Compound	Symmetry	Functional	Result	lab value
Al2S3	Imm2	mTASK	calculated minimum direct band gap 3.767 eV	Al2S3 (P61): band gap 4.1 eV
ordered Hf0.5Ti1.5Pd	P4mm, no. 99	PET-OMat-S (machine-learned potential)	bulk modulus 132 GPa	-